Computed values

According to r2SCAN0, the strontium magnesium phosphide Sr3Mg2P4 (C2/m) ((100) in-plane biaxial strain of +2%) (remark: doubtful) has a calculated band gap of 1.38 eV.
According to r2SCAN, the Nb-Co-Al compound NbCo4Al (F-43m) has a calculated band gap of 0.00 eV.